DFT results

c-[C(CHCH)CHCHCHCHCH]* + O* → c-[C(CCH)CHCHCHCHCH]* + OH* on Mo(110) | harmonic transition-state theory on rev-vdW-DF2 (remark: this method missed its lab check on barriers) | log10 of the site-normalized forward rate constant in s⁻¹ at unit coverages, 200 °C: -5.5 | log10 of the site-normalized forward rate constant in s⁻¹ at unit coverages, 300 °C: -2.2 | log10 of the site-normalized forward rate constant in s⁻¹ at unit coverages, 400 °C: 0.2 | log10 of the backward rate constant in site⁻¹ s⁻¹ at 300 °C and unit coverages: 1.6
a-InGaZnO4 (6.9 OH/nm²), reaction [C4H9S]* + HfCl4 → Cl* + [C4H9S]HfCl3 at a full inhibitor layer of butanethiol (bound by BuSH + OH* → C4H9S* + H2O; 5.2 per nm²), 1.16 nm² cell, gas at 10 Pa | transition-state theory on HSE06-D3(BJ)//r2SCAN+rVV10 (remark: not checked against measurements; from a constrained structure, not a true saddle; one patch of a glass that a learned potential made; the slab has a lower form; with estimated vibrations) | activation energy of the reaction from the adsorbed state, from the local Arrhenius slope at 250 °C: 0.34 eV | log10 k_fwd (k_fwd in s⁻¹, adsorbed reactant) at 250 °C: 9.8 | log10 of the reaction probability at 250 °C: -3.6
ZrO2 with the monoclinic P21/c structure and 6.25% cationic substitution by Ge, clamped to the polar phase's (111) plane at 0% biaxial strain, in its own lowest orientation, one quasi-random Zr30Ge2O64 cell | r2SCAN+rVV10 (remark: not checked against measurements; the monoclinic phase is strongly distorted) | shortest lattice parameter of the pseudocubic cell: 5.075 Å | b_pc (a_pc ≤ b_pc ≤ c_pc): 5.170 Å | longest pseudocubic axis: 5.396 Å
appearance of H⁺ from gaseous HfHCl3 under electron impact (co-products: HfCl3 + 2 e⁻) | CCSD(T)//ωB97X-D3(BJ) (remark: not checked against measurements) | thermodynamic energy threshold E_thr at 0 K: 16.85 eV
α-alumina, Rh atom occupying an Al lattice site (RhAl), neutral, 1e20 defects/cm³, averaged over directions | PBEsol (partly with r2SCAN force constants) + T-matrix and Boltzmann transport (remark: the same calculation in r2SCAN missed its lab check) | relative reduction in κ_ph (300 K): 20 % | increase in inverse thermal conductivity at room temperature: 6.7 m K/kW
an isolated pair of neutral I and Os atoms, lowest electronic state found, relative to the separate atoms | scalar-relativistic LDA (remark: not checked against measurements) | interaction potential at an internuclear distance of 0.9 Å: 497.9 eV | interaction potential at an internuclear distance of 1 Å: 315.3 eV | interaction potential at an internuclear distance of 1.1 Å: 202.1 eV
antipolar Pbca phase of HfO2 with Ca substituted on 3.12% of the cation sites and 1.56% of the O sites vacant for charge compensation, clamped to the polar phase's (111) plane at -2% biaxial strain, in its own lowest orientation, one quasi-random Hf31CaO63 cell | r2SCAN+rVV10 (remark: not checked against measurements) | shortest lattice parameter of the pseudocubic cell: 4.967 Å | b_pc (a_pc ≤ b_pc ≤ c_pc): 5.035 Å | longest pseudocubic axis: 5.190 Å
rhombohedral InGaZnO4 (R3m) with Ca substituting for 25% of the Zn (3.1×10²¹ dopants per cm³), crystal with Ga and Zn in separate layers, periodic array of neutral dopants, at the undoped r2SCAN lattice, no spin-orbit coupling | LAK on r2SCAN geometries (remark: the same calculation in HSE06 missed its lab check) | calculated Δ(E_C − E_V) on doping for the host-like band edges: 0.404 eV
Al(C2H5)2* + RuF5* → Al(C2H5)2F* + RuF4* on RuAl(100) (Al termination) | harmonic transition-state theory on r2SCAN+rVV10//rev-vdW-DF2 (remark: the same calculation in rev-vdW-DF2 missed its lab check on barriers) | log10 of the backward rate constant in site⁻¹ s⁻¹ at 300 °C and unit coverages: -13.6
clean (0001) surface of ruthenium, reaction AlEt3 → AlEt2* + Et* (AlEt3 = triethylaluminium) at a full inhibitor layer of aniline (bound by aniline → C6H6N* + ½ H2; 1.9 per nm²), 1.57 nm² cell, gas at 10 Pa | transition-state theory on r2SCAN+rVV10 (remark: not checked against measurements; from a constrained structure, not a true saddle; with estimated vibrations) | log10 of the net rate per site in s⁻¹ at 150 °C, ignoring competing reactions: 4.4 | log10 of the net rate per site in s⁻¹ at 250 °C, ignoring competing reactions: 4.3 | log10 of the net rate per site in s⁻¹ at 350 °C, ignoring competing reactions: 4.3
H-doped SnO2 (P42/mnm, 1.56% of O sites substituted, 8.6×10²⁰ cm⁻³), periodic array of neutral dopants, at the undoped r2SCAN lattice, no spin-orbit coupling | TASK on r2SCAN geometries (remark: the same calculation in HSE06 missed its lab check) | m*_opt ∥ c (undoped host, rigid bands, same n): 0.343 m₀ | conductivity effective mass perpendicular to c (pristine host, rigid-band model, same electron density): 0.415 m₀
initially bare rutile SnO2(110), after replacing 3.1 O per nm² by 2 Cl each, 1.29 nm² cell | rev-vdW-DF2//r2SCAN+rVV10 (remark: sensitive to the slab's thickness) | vacuum level shift relative to the unmodified surface, referenced to the electrostatic potential deep in the slab: 0.36 eV
gaseous SiH(NiPr2), name: (diisopropylamido)hydridosilicon | PBE0-D3(BJ)//ωB97X-D3(BJ) (remark: not checked against measurements) | IP_vert: 8.02 eV | adiabatic ionization energy: 7.53 eV
removal of one fluorine atom from an isolated AsF2Br molecule to leave AsFBr | PBE0-D3(BJ)//ωB97X-D3(BJ) (remark: not checked against measurements) | bond dissociation energy at 0 K: 4.55 eV
the gas-phase reaction WI2 → WI + I | ωB97M-V//PBE0-D3(BJ) | bond dissociation enthalpy, ΔH_298: 293.7 kJ mol⁻¹ | ΔG_r at 298 K and 1 bar: 261 kJ mol⁻¹ | ΔG_r at 500 K and 1 bar: 237 kJ mol⁻¹ | ΔG_r at 700 K and 1 bar: 213 kJ mol⁻¹
aqueous conversion of [Ta(C6H5O)(OH)4(H2O)] (octahedral, singlet, ligand bound by 1 phenolic O) to [Ta(C6H5O)(OH)4] (trigonal bipyramidal, singlet, ligand bound by 1 phenolic O), balanced by liquid water; ligand, in any protonation state: phenolate | PBE0-D3(BJ)/SMD//B3LYP-D4 with no outer waters (remark: not checked against measurements) | standard Gibbs energy change (ΔG°, 25 °C): 12.1 kJ mol⁻¹
4H-silicon carbide, Be atom occupying a Si lattice site (BeSi), on the 2b site with 4 C neighbours at a mean 1.89 Å | r2SCAN with HSE06 band edges + a polaron self-interaction correction (remark: a lower state may be missing; may be too deep; the host's gap may be too narrow) | (-/2-) thermodynamic transition level above the valence band edge: 1.24 eV | (-/2-) thermodynamic transition level below the conduction band edge: 1.90 eV; vs experiment: SiC (6H, P63mc): defect level above the valence band 0.6 eV (for Be, 300 to 1000 K, acceptor, second of two levels, Hall data); SiC (phase not stated): defect level above the valence band 0.62 eV (for Be, acceptor, second of two levels, thermal activation energy at low concentration)
free-standing graphene sheet with a six-atom vacancy (one ring), N substituted at its 6 edge sites and one H2S molecule on top | HSE06-D3(BJ) on r2SCAN+rVV10 geometries (remark: r2SCAN+rVV10 missed its lab check on the few such cases measured; the molecule can also react with the sheet; partly strain, at r2SCAN+rVV10's lattice constant) | energy of the penetration transition state with respect to the free gas: 1.03 eV
gaseous MoO2F⁻, singlet, anion of: fluorodioxomolybdenum | ωB97X-D3(BJ) | Mo Hirshfeld charge: 0.39 e | Hirshfeld atomic charge of each O: -0.51 e | F Hirshfeld charge: -0.36 e
appearance of Br⁺ from gaseous SiHBrI under electron impact (co-products: SiHI + 2 e⁻) | ωB97M-V//ωB97X-D3(BJ) (remark: not checked against measurements) | thermodynamic energy threshold E_thr at 0 K: 14.18 eV
clean (0001) surface of cobalt, bis(ethylcyclopentadienyl)ruthenium adsorbed on a full inhibitor layer of ethanol (bound by EtOH → C2H5O* + ½ H2; 5.4 per nm²), less one molecule per cell,, 1.47 nm² cell | transition-state theory on optB88-vdW//r2SCAN+rVV10 (remark: not checked against measurements; the reference layer relaxed to a lower form; with estimated vibrations) | log10(k_des/s⁻¹) for molecular desorption at 150 °C: 10.3 | log10(k_des/s⁻¹) for molecular desorption at 250 °C: 11.9 | log10(k_des/s⁻¹) for molecular desorption at 350 °C: 12.9
α-quartz SiO2 (space group P3221), C on Si's site next to interstitial Cu, charge +1, atom: O with 1 C at 1.45 Å, 1 Si at 1.68 Å and 1 Cu at 2.06 Å, 1.4 Å from the defect | PBEsol ΔSCF on r2SCAN geometries (remark: such values missed their lab check) | binding-energy shift of the O 1s photoemission peak from its position in the defect-free material: 1.64 eV
Pb2ZrTiO6 (PZT 50/50) (space group No. 160), Si atom occupying a Pb lattice site (SiPb), on the 3a site with 9 O neighbours at a mean 2.77 Å | r2SCAN with HSE06 band edges (remark: such peaks were too low in GaN) | luminescence band maximum for radiative capture of a hole by the defect with charge 0: 1.27 eV
germanium (100) surface in the 2×1 reconstruction with one hydrogen atom at each end of every dimer, etch step (*Ge)2(*GeH)GeH + NH3(g) → (*Ge)(*GeH)GeH(NH2) + *GeH (NH3 breaking the Ge-Ge back bond), 1.28 nm² cell | transition-state theory on r2SCAN+rVV10 (remark: this method missed its lab check on barriers) | decadic logarithm of the barrier-crossing frequency per vacant site in s⁻¹ from the gas at 1 Torr and 25 °C: -20.5 | decadic logarithm of the barrier-crossing frequency per vacant site in s⁻¹ from the gas at 1 Torr and 250 °C: -10.7 | decadic logarithm of the barrier-crossing frequency per vacant site in s⁻¹ from the gas at 1 Torr and 600 °C: -5.3 | log₁₀[k(25 °C)/s⁻¹] for reaction from the adsorbed complex: -15.5 | log₁₀[k(250 °C)/s⁻¹] for reaction from the adsorbed complex: -4.2 | log₁₀[k(600 °C)/s⁻¹] for reaction from the adsorbed complex: 1.8
superlattice built from repeated rutile TiO2/GeO2 (001) bilayers, 3 and 1 cation planes in turn, stress-free, space group Amm2, the ideal rutile cell's axes a ≤ b | r2SCAN+rVV10 (remark: not checked against measurements; the cell is polar, so this may be a frozen ferroelectric's response; undoped rutile TiO2 comes out much too soft) | ionic polarization calculated from formal charges: 13.4 μC cm⁻²
(11-25) twin interface in TaN (WC type) | r2SCAN (remark: not checked against measurements) | W_sep: 3.92 J/m²
gas-phase dissociative electron attachment e⁻ + InMe(NH3) → In(NH3)⁻ (as loosely held pieces) + CH3 | CCSD(T)//ωB97X-D3(BJ) (remark: not checked against measurements) | thermodynamic energy threshold E_thr at 0 K: 2.08 eV
hydrogenated amorphous silicon-carbon alloy (a-SiC:H) with 42 at.% H (model composition Si40C44H60), reaction Si-CH3 + HCl → Si-Cl + CH4 of one molecule with one Si-CH3 bond, at one 1.89 Å bond picked as typical, with the attacked Si bonded to 4 C, and the leaving C to 3 H and 1 Si at angles of 111°, 111° and 112° to the bond, before the molecule comes | r2SCAN+rVV10 (remark: the glass is a bond-switching model) | net charge on the attacked Si by Bader partitioning: 2.72 e | q_Bader(leaving C): -0.70 e
the gas-phase dissociation YH(NHMe)2⁻ → YH(NHMe) + NHMe⁻ | ωB97M-V//ωB97X-D3(BJ) (remark: not checked against measurements) | ΔE_diss(0 K): 3.86 eV
NEt3 adsorbed on bare α-MoO3(010), coverage 0.77 per nm², intact | rev-vdW-DF2//r2SCAN+rVV10 (remark: the gap nearly closes, so it's sensitive to the cell and method) | E_ad (negative values indicate attraction to the surface): -0.76 eV
gas-phase dissociative electron attachment e⁻ + Zr(OMe)3(SMe) → Zr(OMe)3 + SMe⁻ | PBE0-D3(BJ)//ωB97X-D3(BJ) (remark: not checked against measurements) | thermodynamic energy threshold E_thr at 0 K: 1.87 eV
rutile TiO2 with 1 Ti replaced by Zn and 1 oxygen vacancy in a supercell of 12 formula units, lowest arrangement found, stress-free, space group Pm, the ideal rutile cell's axes a ≤ b | PBEsol (remark: the same calculation in PBEsol on the r2SCAN+rVV10 structure missed its lab check) | optical dielectric constant ε_opt (E ∥ a): 6.57 | ε_∞ (E ∥ b): 6.57 | optical dielectric constant along the c axis: 7.64